Computed values

Formula & Space group & System & Method & Remark & Result \\
\hline
NiB & Cmcm & -4.5% uniaxial strain along [010] & PBEsol+DMFT & - & largest long-lived d-shell local moment in the paramagnetic state 0.030 μ_B; maximum equal-time d-shell moment 1.054 μ_B; quasiparticle mass enhancement 1.160 \\
HgZn$_{3}$SSe$_{3}$ & Cm & - & DFT (LDA) & doubtful: it includes the strain energy of another functional's geometry & E$_{f}$ -0.56 eV per atom \\
NaBeP & P63/mmc & - & DFT (LDA) & - & average volume per atom 16.3 Å^3/atom \\
ordered Ti$_{0.5}$Zr$_{0.5}$Cu & P4mm & fixed HfZrCu$_{2}$ cell & DFT (LDA) & - & density of states N(E) averaged over approximately E$_{F}$ ± 0.2 eV 0.664 states/eV per atom; average band velocity magnitude at E$_{F}$ 3.962 10⁵ m/s \\
Ga3AlP3As & Pmm2 & - & DFT-HSE06 & - & unit cell dimension a 3.903 Å; lattice parameter b 3.904 Å; c 11.04 Å; D$_{calc}$ 3.988 g/cm^3; mean nearest-neighbour distance 2.382 Å \\
ordered Sn$_{1.5}$Si$_{0.5}$Pb$_{3}$ & R3m & - & r²SCAN+rVV10 & - & E$_{f}$ 0.25 eV per atom \\
CoAl$_{5}$ intermetallic & I4/mcm & - & WC & doubtful: it includes the strain energy of another functional's geometry & E$_{f}$ -0.27 eV per atom \\
PtPdGe$_{4}$ (platinum palladium germanide) & P4/mmm & - & DFT-HSE06 & without LO-TO splitting & ω$_{max}$(Γ) 209 cm⁻¹ \\
CrB-type NbB & Cmcm & -0.8% biaxial strain in the (001) plane & SevenNet-0 (machine-learned potential) & without LO-TO splitting & ω$_{max}$(Γ) 590 cm⁻¹ \\
AgBS$_{2}$ & I$\bar{4}$2d & biaxially strained by -1% in the (001) plane & DFT-r2SCAN & - & unit cell dimension a 5.436 Å; c 8.673 Å; D$_{calc}$ 4.737 g/cm^3; mean nearest-neighbour distance 2.093 Å; shortest B–neighbor distance in the first coordination shell 1.947 Å; maximum distance from B to its first-shell neighbors 1.947 Å \\
Rb4H4TeS3 & P1 & on the lattice of K4H4TeS3 & DFT-r2SCAN & - & lowest zone-center optical phonon frequency (negative if imaginary) 33.46 cm⁻¹; average high-frequency dielectric constant 3.578; directionally averaged long-wavelength refractive index 1.891 \\
LaAg2Al2 & I4/mmm & +1% uniaxial strain along [110] & DFT (LDA) & - & average volume per atom 20.4 Å^3/atom \\